Calculated properties

Hf6CuTeSe (space group P-6) was studied in HISS+SOC, where its DOS within ~0.2 eV of EF equals 0.364 states/eV per atom.